r2SCAN run on YCo4Ni in P-6m2 finished: net spin moment = 1.12 Bohr magnetons per atom
HSE06 run on trigonal BaGaGeH in #156 finished: net spin moment = 0.00 Bohr magnetons per atom
PBE run on RbLiGd2O4 in Cmcm finished: net spin moment = 0.00 Bohr magnetons per atom
r2SCAN+rVV10 run on monoclinic MnBr2 in #10 finished: net spin moment = 0.83 Bohr magnetons per atom
r2SCAN+rVV10 run on tetragonal Ag3CuF6 in #87 finished: net spin moment = 0.00 Bohr magnetons per atom
r2SCAN run on orthorhombic K2C2O5 in #44 finished: net spin moment = 0.00 Bohr magnetons per atom
r2SCAN run on hexagonal NbMn6Al2Ge4 in #191 finished: net spin moment = 0.97 Bohr magnetons per atom
HSE06+D3 run on LiOsWO6 in Pbcn finished: net spin moment = 0.00 Bohr magnetons per atom
r2SCAN+U+rVV10 run on CuTiCl6 in P-1 finished: net spin moment = 0.00 Bohr magnetons per atom
r2SCAN run on tetragonal KTiAs in #129 finished: net spin moment = 0.00 Bohr magnetons per atom
r2SCAN+U run on tetragonal Rb2MnV2O7 in #136 finished: net spin moment = 0.00 Bohr magnetons per atom
r2SCAN run on tetragonal ZnPt(CN)4 in #132 finished: net spin moment = 0.00 Bohr magnetons per atom
r2SCAN run on orthorhombic TaMnP in #62 finished: net spin moment = 0.00 Bohr magnetons per atom
r2SCAN run on Ta3NbC4 in Pm-3m finished: net spin moment = 0.00 Bohr magnetons per atom
r2SCAN run on rhombohedral RbNdTe2 in #166 (remark: 4f moments left out) finished: net spin moment = 0.00 Bohr magnetons per atom
r2SCAN+D4 run on GePH4Cl3 in R3m finished: net spin moment = 0.00 Bohr magnetons per atom
r2SCANh run on trigonal AcMg4P3Te in #156 finished: net spin moment = 0.00 Bohr magnetons per atom
r2SCAN run on tetragonal BaSr3Sb2O in #107 finished: net spin moment = 0.00 Bohr magnetons per atom
r2SCAN run on trigonal Sr3ZnTa2O9 in #164 finished: net spin moment = 0.00 Bohr magnetons per atom
r2SCAN+rVV10 run on triclinic PbC6ClF in #2 finished: net spin moment = 0.00 Bohr magnetons per atom
r2SCAN run on cubic LiPb3 in #221 finished: net spin moment = 0.00 Bohr magnetons per atom
r2SCAN run on Sr2Ga2B2O5(BO3)2 in C2 finished: net spin moment = 0.00 Bohr magnetons per atom
r2SCAN run on tetragonal Ta4FeP in #97 finished: net spin moment = 0.00 Bohr magnetons per atom
r2SCAN run on cubic Ag3SCl in #221 finished: net spin moment = 0.00 Bohr magnetons per atom